DFT results

compound	case	theory	remark	result
non-crystalline HfO2 with 6.7 surface OH groups per square nanometer	reaction O-H* + HfCl4 → O-HfCl3* + HCl at a full inhibitor layer of trimethoxy(propyl)silane (bound by Si(nPr)(OMe)3 + H* → SiC5H13O2* + CH4O; 2.5 per nm²), 1.19 nm² supercell, gas pressure 10 Pa	transition-state theory on r2SCAN+rVV10	not checked against measurements; from a constrained structure, not a true saddle; one patch of a glass that a learned potential made; the true top may be higher; with estimated vibrations	log10 of the net rate per site in s⁻¹, ignoring competing reactions (150 °C) -6.6; log10 of the net rate per site in s⁻¹, ignoring competing reactions (250 °C) -5.6; log10 of the net rate per site in s⁻¹, ignoring competing reactions (350 °C) -4.9
methylated amorphous SiO2 with 2.8 Si-CH3/nm² and 1.4 OH/nm² (model of SiOCH)	reaction O-H* + Ru(C6H6)(chd) → O-Ru(C6H6)(chd·H)* (Ru(C6H6)(chd) = (benzene)(1,3-cyclohexadiene)ruthenium) at a full inhibitor layer of acetic acid (bound by AcOH + OH* → C2H3O2* + H2O; 0.7 per nm²), 1.45 nm² supercell, gas pressure 10 Pa	transition-state theory on optB88-vdW//r2SCAN+rVV10	not checked against measurements; a spectator ligand has slipped on or left its metal; from a constrained structure, not a true saddle; one patch of a glass that a learned potential made; the product can fall back, so it assumes a further step that takes 1 s; the slab may have a lower form; with estimated vibrations	log10 of the net rate per site in s⁻¹, ignoring competing reactions (150 °C) -21.3; log10 of the net rate per site in s⁻¹, ignoring competing reactions (250 °C) -20.2; log10 of the net rate per site in s⁻¹, ignoring competing reactions (350 °C) -19.5
hydroxylated m-ZrO2(-111) surface (4.5 bridging OH/nm²)	reaction O-[C3H9Si]* + Zr(NMe2)4 → O-Zr(NMe2)3* + [C3H9Si]NMe2 (Zr(NMe2)4 = tetrakis(dimethylamido)zirconium) at a full inhibitor layer of (dimethylamino)trimethylsilane (bound by SiMe3(NMe2) + H* → SiC3H9* + C2H7N; 3.0 per nm²), 1.33 nm² supercell, gas pressure 10 Pa	transition-state theory on rev-vdW-DF2//r2SCAN+rVV10	not checked against measurements; a higher saddle may lie on the way; from a constrained structure, not a true saddle; with estimated vibrations	log10 of the net rate per site in s⁻¹, ignoring competing reactions (150 °C) -46.1; log10 of the net rate per site in s⁻¹, ignoring competing reactions (250 °C) -38.9; log10 of the net rate per site in s⁻¹, ignoring competing reactions (350 °C) -34.0
Ru(0001) (clean surface)	reaction OctSH → C8H17S* + H* (by S-H scission; OctSH = 1-octanethiol), 1.57 nm² supercell, gas pressure 10 Pa	transition-state theory on rev-vdW-DF2//r2SCAN+rVV10	this method missed its lab check on sticking probabilities; an upper limit; crowded by its periodic images; no saddle was found	log10 of the net rate per site in s⁻¹, ignoring competing reactions (150 °C) 4.3; log10 of the net rate per site in s⁻¹, ignoring competing reactions (250 °C) 4.3; log10 of the net rate per site in s⁻¹, ignoring competing reactions (350 °C) 4.2; log10 of the net rate per site in s⁻¹, ignoring competing reactions (450 °C) 4.2